Calculated properties

formula; space group; case; theory; calculated energy band gap [eV]
Ca2Ga3Ni2; C2/m, no. 12; -; GAM; 0.00
LaNbSi3; P63/mmc, no. 194; (11-20)-oriented surface, 6.2 Å film; r2SCAN; 0.00
SrCaAuN; Cmcm; (001) surface, 9.8 Å film; PBEsol+D3(BJ); 0.00
BiCdGaTe; R3m, no. 160; -; LDA; 0.00